First-principles data

With r²SCAN, we obtain for an In atom (bonded to 5 O; to 6 O without the defect; 2.47 Å from the defect) at an O vacancy holding two H (charge +2; as one H on metal and a hydroxyl; the missing O was bonded to 2 In, 1 Ga and 1 Zn; nearest metals Ga at 1.9 Å, Zn at 2.1 Å, In at 2.3 Å, In at 2.5 Å and Zn at 3.3 Å) in a-InGaZnO<sub>4</sub> (cooling rate 3 K/ps) (remark: such values missed their lab check, which had only other elements; a learned potential made the glass) a quadrupole coupling C_Q of ¹¹⁵In of -257 MHz and a field-gradient asymmetry η of 0.61.